r2SCAN+rVV10 run on Hg3BeS4 (Pmn21) finished: mean surface energy of the equilibrium morphology = 0.44 J m-2, percentage of total facet area from the dominant form in the equilibrium morphology = 29 %, flatness of the Wulff polyhedron = 1.04, energy of formation for a particle 5 nanometres in size = -0.364 eV per atom
r²SCAN run on orthorhombic lanthanum bismuth oxide (La3BiO6) (No. 73) finished: mean surface energy of the equilibrium morphology = 0.64 J m-2, percentage of total facet area from the dominant form in the equilibrium morphology = 84 %, flatness of the Wulff polyhedron = 1.02, elongation of the equilibrium crystal habit = 1.01, particle sphericity from the Wulff construction = 0.88, energy of formation for a particle 5 nanometres in size = -2.955 eV per atom
r2SCAN+rVV10 run on monoclinic Nb-Mo compound Nb5Mo (No. 12) finished: mean surface energy of the equilibrium morphology = 2.74 J m-2, flatness of the Wulff polyhedron = 1.01, elongation of the equilibrium crystal habit = 1.01, particle sphericity from the Wulff construction = 0.95, energy of formation for a particle 5 nanometres in size = 0.333 eV per atom
r²SCAN run on orthorhombic niobium gallium silicide (NbGaSi) (No. 63) finished: mean surface energy of the equilibrium morphology = 1.81 J m-2, percentage of total facet area from the dominant form in the equilibrium morphology = 25 %, flatness of the Wulff polyhedron = 1.001, elongation of the equilibrium crystal habit = 1.1, particle sphericity from the Wulff construction = 0.96, energy of formation for a particle 5 nanometres in size = -0.263 eV per atom
r²SCAN run on HfSnO4 (P2/c) finished: mean surface energy of the equilibrium morphology = 1.477 J m-2, percentage of total facet area from the dominant form in the equilibrium morphology = 29 %, flatness of the Wulff polyhedron = 1.05, elongation of the equilibrium crystal habit = 1.09, particle sphericity from the Wulff construction = 0.93, energy of formation for a particle 5 nanometres in size = -2.662 eV per atom
r2SCAN+rVV10 run on BiZr4Te3 (P-6m2) finished: mean surface energy of the equilibrium morphology = 1.24 J m-2, percentage of total facet area from the dominant form in the equilibrium morphology = 55 %, flatness of the Wulff polyhedron = 1, elongation of the equilibrium crystal habit = 1.15, particle sphericity from the Wulff construction = 0.95, energy of formation for a particle 5 nanometres in size = -0.656 eV per atom